{"formula": "Ga35CuN36", "sg": "P3m1, trigonal", "case": "neutral N-site vacancy (V_N), N-rich", "xc": "DFT-r2SCAN", "E_form [eV]": 1.23}
{"formula": "LaVO3", "sg": "Pnma", "case": "neutral O vacancy, O-rich", "xc": "DFT-r2SCAN", "E_form [eV]": 5.98}